First-principles data

Compound, Space group, Case, Functional, Remark, Result
layer of O adatoms on the stepped Rh(211) face, -, O areal density 9.9 atoms nm⁻², r2SCAN+rVV10 on rescaled rev-vdW-DF2 geometries, the same calculation in rev-vdW-DF2 missed its lab check on pure metals; the slab may have a lower magnetic state, "mean adsorption energy per O atom, O taken from gaseous H₂O minus H₂, negative if exothermic 0.61 eV"
pristine (1̄11) facet of m-HfO₂, -, "Si atom (bonded to 4 O, and to O of the surface) of intact adsorbed Si(OEt)4, adsorbate coverage of 0.76 per nm²", r2SCAN+rVV10, -, smallest bonded Si–O distance 1.68 Å; max. Si-O bond distance 1.75 Å; interatomic distance of the Si-O bond (adsorbate to substrate) 1.74 Å; height relative to the topmost heavy atom of the surface before adsorption 1.2 Å
alpha-quartz silicon dioxide, -, "sulfur–fluorine defect pair (S_O–F_O), N↑ − N↓ equivalent to 1 μB at q = 0 and 0 μB at q = -1, higher-lying local minimum at q = -1", DD-r2SCAN, one charge is never the lowest (negative U); such values missed their lab check, "E_rel (q = 0, from the q = -1 geometry) 2.78 eV; mean number of phonons emitted (Huang–Rhys factor) on relaxing in charge state 0 from the charge -1 geometry 120; effective harmonic phonon energy of the q = 0 potential energy curve in the 0/-1 configuration coordinate diagram 21 meV; E_rel (q = -1, from the q = 0 geometry) 1.70 eV; mean number of phonons emitted (Huang–Rhys factor) on relaxing in charge state -1 from the charge 0 geometry 58; effective harmonic phonon energy of the q = -1 potential energy curve in the 0/-1 configuration coordinate diagram 25 meV"
gas-phase reaction Ga(CH₃)₂(OH) + H₂O → Ga(CH₃)(OH)₂ + CH₄, -, -, transition-state theory with Eckart tunneling on ωB97M-V//ωB97X-D3(BJ), this method missed its lab check on rates, decadic logarithm of the reaction rate constant in cm³ per molecule per second at 100 °C in the high-pressure limit -21.3; decadic logarithm of the reaction rate constant in cm³ per molecule per second at 200 °C in the high-pressure limit -19.8; decadic logarithm of the reaction rate constant in cm³ per molecule per second at 300 °C in the high-pressure limit -18.7; decadic logarithm of the reaction rate constant in cm³ per molecule per second at 400 °C in the high-pressure limit -17.9
h-boron nitride, -, "silicon–carbon defect pair (Si_B–C_B), at the measured lattice, charge +1, spin 1/2, about C1 symmetry, nucleus: N with 1 C at 1.34 Å, 1 B at 1.48 Å and 1 Si at 1.74 Å, 1.74 Å from the atom with the most spin", DFT-HSE06, -, PAW-sphere p spin population of the atom 0.021 electrons
gas-phase oxidative addition Ir(EtCp)(CO) + Si2H6 → Ir(EtCp)(SiH3)2(CO), -, -, ωB97X-D3(BJ), -, "Δ_rS(298 K, 1 bar) -196.1 J/(mol K); ΔZPE of reaction 13.0 kJ mol⁻¹"
first transition state in the aqueous cleavage of the Si-O bond of Si(OH)F2-OSi(OH)3 (a cluster model of SiO2) by HF with H3PO4, -, "3 further explicit waters, etchant at 1 mol/L, its parts already together, associative path; at this point: Si-F forms and H transfer", B3LYP-D4/C-PCM, -, Si-O bond distance (bond to the leaving group) 1.614 Å; modulus of the imaginary frequency ω_i 324 cm-1; length of the forming Si–F bond 2.209 Å; ∠(incoming group···central atom–leaving group) 84 deg
gas-phase insertion pathway from SiH(CH₃)₃ + SiF₂ to CH₃SiH(CH₃)SiF₂CH₃, -, -, CCSD(T)//ωB97X-D3(BJ), -, 298 K reaction enthalpy -132.9 kJ mol⁻¹
In-Ga-O in the amorphous phase (In:Ga at. ratio 1:5), -, "O atom (bonded to 1 In and 3 Ga at 1.86 to 2.60 Å), defect-free quenched configuration #3", HSE06 on r2SCAN geometries, "such values missed their lab check; a learned potential made the glass; the sign means little, as η is near 1", ¹⁷O quadrupole coupling constant (C_Q) 3.56 MHz
polar Pca2₁ phase of ZrO₂ with 9.38 cat.% Ga and 9.38 cat.% V, -, "σ = 0, Zr₂₆Ga₃V₃O₆₄ SQS (one configuration), homogeneous P reversal through P4_2/nmc", HSE06 on r2SCAN+rVV10 geometries, not checked against measurements; the polar phase is strongly distorted; the tetragonal structure is distorted; the reversed state isn't stable, barrier for reaching the tetragonal structure 12.4 meV per formula unit
HfO₂ (polar orthorhombic Pca2₁) doped with Sr on 6.25% of the cation sublattice and charge-balanced by vacancies on 3.12% of O sites, -, "(001) film, 0% biaxial strain, Hf₃₀Sr₂O₆₂ SQS cell, homogeneous polarization switching via the tetragonal phase", r2SCAN+rVV10, the tetragonal structure is distorted, V‡ per cation site 33.67 Å^3; calculated band-gap energy (at the transition state) 4.31 eV
reaction Ni(CH2CHCH2)(Cp)* → Ni(Cp)* + CH2CHCH2* on Al/Ni-terminated NiAl(110) precovered with 5.3 CH3 per nm², -, surface cell area 0.94 nm², rev-vdW-DF2, this method missed its lab check on clean surfaces' barriers; DFT didn't follow the whole path, reaction barrier measured from the adsorbed reactant 1.12 eV; transition-state energy referenced to the vapor-phase reactant 0.46 eV
bond scission in adsorbed CH₃CHCH₂N(CH₃)CH₃ yielding CH₃CHCHN(CH₃)CH₃* + H* on the Ni/Si termination of NiSi(010) (Miller indices for b < a < c), -, -, harmonic transition-state theory on RPBE//rev-vdW-DF2, a much lower path may exist, "log10 k_fwd (s⁻¹) at 200 °C 5.9; log10 k_fwd (s⁻¹) at 300 °C 7.4; log10 k_fwd (s⁻¹) at 400 °C 8.5; log10(k_rev/s⁻¹) at 300 °C, per site at unit coverages 8.7"
[YBr(H₂O)₇]²⁺ dissolved in water, -, "singlet, square-antiprismatic coordination", B3LYP-D4/C-PCM with no outer waters, -, bond distance d(O–H) for the H with the most positive atomic charge 0.971 Å; vibrational ZPE 444.6 kJ mol⁻¹; coordination number of Y 8
Ga-Zn-O in the amorphous phase (Ga:Zn at. ratio 1:2), -, "Zn atom (bonded to 4 O; to 5 O without the defect; 2.26 Å from the defect) at an O vacancy (charge +2; the missing O was bonded to 1 Ga and 3 Zn; nearest metals Ga at 1.8 Å, Zn at 2.2 Å, Zn at 2.3 Å, Zn at 2.3 Å and Zn at 3.1 Å)", DFT-r2SCAN, such values missed their lab check; a learned potential made the glass, ⁶⁷Zn NQCC (C_Q) 32.9 MHz; asymmetry η_Q of the quadrupole coupling tensor 0.14
the first transition state in the aqueous cleavage of the Si-O bond of SiF3-OSi(OH)3 (a cluster model of SiO2) by HF2⁻, -, "1 further explicit water, etchant at 1 mol/L, associative path; at this point: Si-F forms", ωB97M-V/SMD//B3LYP-D4, -, Wiberg index of the scissile Si–O bond to the leaving group 0.77; central Si atomic charge (IAO) 2.10 e; IAO atomic charge on the departing O atom -1.02 e; WBI of the forming Si–F bond 0.17
ordered Hf₀.₅Zr₀.₅O₂, "Pc, No. 7", "hydrogen–aluminum defect pair (Hᵢ–Al_Hf), polar orthorhombic phase, Hf and Zr in alternate (001) planes, charge -1, spin 1/2, about C1 symmetry, nucleus: O with 2 Hf at 2.13 to 2.26 Å and 2 Zr at 2.15 to 2.21 Å, 2.21 Å from the atom with the most spin", r2SCAN on HSE06 geometries, "this charge is never the stable one; the sign means little, as η is near 1", ¹⁷O nuclear quadrupole coupling e²Qq/h 1.03 MHz
Si-Si bond of the silicon cluster model Si(OH)₃-Si(OH)₃ undergoing oxidation by H₂O₂ in aqueous solution, -, "3 additional explicit water molecules, 1 M etchant, stepwise oxidation", ωB97M-V/SMD//B3LYP-D4, this method missed its lab check; the change with temperature is unreliable, largest free energy barrier at 80 °C measured from the reactants or any preceding minimum 100.4 kJ mol⁻¹; common logarithm of the transition-state theory (TST) rate per bond per second in 1 molar etchant at 80 °C -2.0
amorphous indium gallium zinc oxide with an atomic ratio of In:Ga:Zn = 1:3:2, -, "O atom (bonded to 1 In and 2 Zn; 3.06 Å from the defect) at an O vacancy holding one H (charge +1; as H on metal; the missing O was bonded to 2 In, 1 Ga and 1 Zn; nearest metals In at 2.0 Å, Zn at 2.1 Å, In at 2.4 Å, Ga at 3.0 Å and Ga at 3.3 Å)", DFT-r2SCAN, such values missed their lab check; a learned potential made the glass, ¹⁷O quadrupole coupling constant (C_Q) 5.93 MHz; asymmetry η_Q of the quadrupole coupling tensor 0.53
splitting of surface-bound MoF₆ into adsorbed MoF₅ and one fluorine adatom on the silicon-terminated (112) face of tetragonal MoSi₂ precovered with 6.5 chlorine atoms per square nanometer, -, surface cell area 1.24 nm², r2SCAN+rVV10//rev-vdW-DF2, "the same calculation in rev-vdW-DF2 missed its lab check on clean surfaces' barriers; the surface itself rearranges; the layer rearranges into a higher form than its reference, and a lower one may exist; may include a further rebuilding of the surface", reaction barrier measured from the adsorbed reactant 0.21 eV
bare RuAl(110), -, "ordered monolayer of the phosphonic acid C12H24F3O3P (R-PO(OH)2 → RPO3H* + ½ H2, R = 12,12,12-trifluorododecyl), 3.99 molecules per nm², 1 per cell", BEEF-vdW on rev-vdW-DF2 geometries, this kind of calculation missed its lab check; r2SCAN+rVV10's magnetism here may be an artefact; such changes were mostly too negative, work function shift ΔΦ on coating -0.07 eV
BPSG with an atomic ratio B:P:Si = 3:2:14 (modeled as Si₂₈B₆P₄O₇₅), -, "reaction B-O + H2S → B-SH + H-O of one molecule with one B-O bond, at one 1.37 Å bond chosen for a low-energy saddle point, where the B under attack has 3 O neighbours and the leaving O has 1 B and 1 Si, its other bond lying at 127° to this one", transition-state theory on r2SCAN+rVV10, not checked against measurements; the glass is a bond-switching model; no tunnelling or back reaction, "common logarithm of the preexponential factor A in s⁻¹ (T = 900 °C, zero-point contribution included) 12.7"
In-Zn-O in the amorphous phase (In:Zn at. ratio 2:1), -, "O atom (bonded to 3 In and 1 Zn at 2.06 to 2.25 Å), defect-free quenched configuration #8", DFT-r2SCAN, such values missed their lab check; a learned potential made the glass, ¹⁷O quadrupole coupling constant (C_Q) 1.59 MHz; asymmetry η_Q of the quadrupole coupling tensor 0.66
wurtzite aluminium nitride, -, "magnesium–lithium defect pair (Mg_Al–Li_Al), charge -1, spin 1, about Cs symmetry, nucleus: Al with 4 N at 1.84 to 1.90 Å, 3.87 Å from the atom with the most spin, mean of 2 alike", DFT-HSE06, the isotropic part lacks core polarization, principal ²⁷Al hyperfine coupling of smallest magnitude -12.2 MHz; ²⁷Al principal hyperfine constant A_ii (middle in magnitude) -13.7 MHz; largest-magnitude principal component of A(²⁷Al) -14.1 MHz
gaseous Bi(NH2), -, name: amidobismuth, binary-encounter-Bethe (BEB) theory on Hartree-Fock orbitals with an ωB97M-V threshold, this method missed its lab check, peak electron-impact TICS 7.77 Å²
corundum (aluminium oxide), -, "magnesium–hafnium defect pair (Mg_Al–Hf_Al), charge +1, spin 1/2, about C1 symmetry, nucleus: Mg with 6 O at 1.89 to 2.36 Å, part of the defect, 2.36 Å from the atom with the most spin", DFT-HSE06, -, ²⁵Mg nuclear quadrupole coupling constant 10.8 MHz; asymmetry of the EFG tensor 0.60; local spin population from Voronoi analysis 0.005 electrons; N_s↑ − N_s↓ in the atom's PAW sphere -0.001 electrons; integrated d spin density inside the atomic PAW sphere 0.001 electrons
sinoite (disilicon dinitride oxide), -, "bismuth-for-silicon substitution (Bi_Si), charge 0, spin 1/2, about C1 symmetry, nucleus: N with 2 Si at 1.69 to 1.70 Å and 1 Bi at 2.12 Å, 3.46 Å from the atom with the most spin", r2SCAN on HSE06 geometries, in a test radical the isotropic part was over 25% off the all-electron value, isotropic ¹⁴N hfcc 22.6 MHz; nitrogen-14 anisotropic hyperfine parameter (A∥ − a)/2 3.62 MHz
diamond cubic elemental silicon, "Fd3̄m, No. 227", "selenium–bismuth defect pair (Se_Si–Bi_Si), charge 0, spin 1/2, about C3v symmetry, nucleus: Bi with 3 Si at 2.62 to 2.63 Å and 1 Se at 3.16 Å, part of the defect, 3.86 Å from the atom with the most spin", DFT-HSE06, "probably depends on the cell's size; rough, as it's sensitive to the k-mesh; the isotropic part lacks core polarization", A_iso(²⁰⁹Bi) 235 MHz; anisotropic ²⁰⁹Bi hyperfine constant b (A∥ = a + 2b) 1.62 MHz
"4H-SiC(0001), with one OH on each top Si atom", -, "band of the O-H stretch of hydrogen-bonded OH bonded to Si (9 modes per cell) at the reacting site before the step O-H* + MoO2Cl2 → O-MoO2Cl* + HCl, 1.0 nm² cell", rev-vdW-DF2, not checked against measurements; an idealized termination, infrared band strength per cell for out-of-plane polarisation 89 km/mol
water attack on cluster-modeled TiO₂ (Ti(OH)₃-OTi(OH)₃) with Ti-O bond rupture in aqueous solution, -, "neat H₂O, hydrolytic route, 4 added explicit H₂O", ωB97M-V/SMD//B3LYP-D4, "this method missed its lab check; the metal has fewer neighbors than in many solids, so may react far more easily than its film; the metal may hold too few waters; ωB97M-V's barriers on metals are below measured ones; forms with a further bridge, which can be much lower, were left out", ΔG‡ component at 25 °C from the electronic energy in vacuum 38.7 kJ mol⁻¹; contribution of implicit solvation to the free energy of activation at 25 °C -8.5 kJ mol⁻¹; ZPE contribution to ΔG‡ at 25 °C 7.5 kJ mol⁻¹; finite-temperature enthalpy correction to the Gibbs free energy barrier (without ZPVE) at 25 °C -4.2 kJ mol⁻¹; −TΔS contribution to ΔG‡ at 25 °C 7.2 kJ mol⁻¹
In-Ga-O in the amorphous phase (In:Ga at. ratio 3:1), -, "H atom (neighbours In at 1.86 Å (which has 5 O), In at 2.36 Å (5 O); nearest O at 2.73 and 2.75 Å) at an O vacancy holding one H (charge +1; as H on metal; the missing O was bonded to 3 In and 1 Ga; nearest metals In at 2.0 Å, In at 2.4 Å, Ga at 2.5 Å, In at 2.6 Å and In at 2.8 Å)", LAK on r2SCAN geometries, "such values missed their lab check, which had only other elements; a learned potential made the glass; includes a lasting rearrangement of the glass", C_Q(²H) 0.036 MHz; asymmetry η_Q of the quadrupole coupling tensor 0.18
initially adsorbate-free Al(110) slab with Br added at an areal density of 1.1 nm⁻², -, "recoil ejection of Br from the surface, momentum imparted along the outward normal to the topmost atom, Br, held to the surface by 1 Br-Al bond, 0.90 nm² surface cell at 0 K", r2SCAN molecular dynamics, this method missed its lab check on differences between elements' cohesive energies, critical recoil energy for the Br to be ejected as BrAl 3.24 eV